Formula	Space group	System	Method	Result
zirconium niobium tungsten carbide ZrNbW2C2	Pm	-	HSE06	density of states within about 0.2 eV of the Fermi level 0.314 states/eV per atom
calcium zirconium nitride CaZrN2	R-3m	at 3 GPa	PBEsol	calculated band gap 0.33 eV